Computed values

CsHBr2 (space group I4/mcm) / r2SCAN+rVV10 / m_e*: 0.40 m0
RbNa2TaO4 (space group I-42m) / DFT-r2SCAN / volume: 16.8 A^3/atom
IrSbXeF12 (space group Cc), 121Sb Mössbauer spectrum / r2SCAN+rVV10 / isomeric shift of Sb referred to InSb: 9.59 mm/s / Sb Mössbauer quadrupole coupling constant e²qQ: -5.98 mm/s / principal component of the electric field gradient at the antimony site: 13.6 ×10²¹ V/m² / asymmetry parameter of the electric field gradient at Sb: 0.08
LaAg4Al2 (space group I4/mmm) / DFT-r2SCAN / volume: 19.3 A^3/atom
Pd3Ag2Au6 (space group C2/m) / DFT-r2SCAN / optical dielectric constant (real part, 633 nm): -7.3 / imaginary dielectric function ε_2(633 nm): 14
Nb5Sn2Ge (space group I4/mcm) / DFT-r2SCAN / Fermi-level density of states g(E_F) in the presence of SOC: 0.54 per eV per atom
PdAuGa3 (space group Immm) / DFT-r2SCAN / reflectivity at 450 nm: 67 % / reflectivity at 550 nm: 72 % / reflectivity at 633 nm: 72 % / reflectivity at 650 nm: 72 %
CeY2S5 (space group Cmcm) / DFT-HSE06 / calculated band-gap energy: 1.90 eV
Hf3TeBr7 (space group Cm) / r2SCAN+rVV10 / effective mass of holes in the b direction: 4.4 m0 / hole effective mass at 5° from the a axis: 26 m0
CaCu3Si2 (space group C2/m) / DFT-r2SCAN / average Bader volume of Ca: 13.6 Å^3 / average Bader volume of Cu: 14.0 Å^3 / average Bader volume of Si: 19.3 Å^3
ordered BaZn2In0.5Al1.5 (space group P-4m2) / DFT-r2SCAN / volume: 23.2 A^3/atom
Cu8ZnGe2 (space group Immm) / DFT-r2SCAN / reflectivity at 450 nm: 47 % / reflectivity at 550 nm: 61 % / reflectivity at 633 nm: 78 % / reflectivity at 650 nm: 80 %
BiInTa2O8 (space group P-1) / DFT-r2SCAN / effective mass m_n* for electrons 8° away from [1−1−1]: 1.2 m0 / effective mass m_n* for electrons 14° away from [101]: 3.3 m0 / effective mass m_n* for electrons 21° away from [11−1]: 3.6 m0
Sc4HfRu (space group P4/mmm) / DFT-r2SCAN / Ru quadrupolar coupling magnitude: 60.1 MHz / max. NQR freq. (Ru): 18.0 MHz
Fe3Ir (space group R-3m) / DFT-r2SCAN / ε″ (interband, 0.5 eV): 64 / ε″ (interband, 0.75 eV): 55 / ε″ (interband, 1 eV): 42 / ε″ (interband, 1.25 eV): 34 / ε″ (interband, 1.5 eV): 27 / ε″ (interband, 2 eV): 20
ZrNi2In5 (space group I4/mmm) / DFT-r2SCAN / per-atom electron population of the occupied Zr(4d) states: 3.3 / zirconium 4d band centre (filled states only, Fermi level at zero): -1.92 eV / per-atom electron population of the occupied Ni(3d) states: 9.0 / nickel 3d band centre (filled states only, Fermi level at zero): -1.72 eV / per-atom electron population of the occupied In(5s) states: 1.1 / indium 5s band centre (filled states only, Fermi level at zero): -6.17 eV
CaAcZnGa (space group F-43m) / DFT-r2SCAN / volume: 27.6 A^3/atom
Cs2InCrF6 (space group Fm-3m) / r2SCAN+U / electron density-of-states effective mass: 20 m0 / N_C (300 K): 2.2e+21 cm^-3 / ΔE to next CB (same spin): 0.00 eV / m_h*: 1.3 m0 / hole density-of-states effective mass: 3.0 m0 / VB effective density of states at room temperature: 1.3e+20 cm^-3
TiV3Fe4 (space group P4/mmm) / DFT-r2SCAN / optical dielectric constant (real part, 633 nm): 2.9 / imaginary dielectric function ε_2(633 nm): 18
Cs2MgSe2 (space group Ibam) / r2SCAN+rVV10 / electron density-of-states effective mass: 0.28 m0 / N_C (300 K): 3.6e+18 cm^-3 / splitting between the lowest and second-lowest conduction bands: 1.07 eV / m_h*: 1.6 m0 / hole density-of-states effective mass: 1.5 m0 / VB effective density of states at room temperature: 4.7e+19 cm^-3
CsScGeS4 (space group P21/m) / r2SCAN+rVV10 shifted to the HSE06 gap / refractive index extrapolated to infinite wavelength: 2.25 / clamped-ion dielectric permittivity ε(∞): 5.06 / RI at 589 nm: 2.36 / static electronic birefringence: 0.120 / optical birefringence at 589 nm: 0.156 / absorption threshold for vertical transitions at α = 1 μm⁻¹: 3.11 eV
Mg5Tl2 (space group Ibam) / DFT-r2SCAN / optical dielectric constant (real part, 633 nm): -30 / imaginary dielectric function ε_2(633 nm): 33
Ca2Ir3AgGe4 (space group P-4m2) / DFT-r2SCAN / volume: 18.6 A^3/atom
C4H8AgNO3S2 (space group P21/c) / r2SCAN+rVV10 / m_e*: 3.10 m0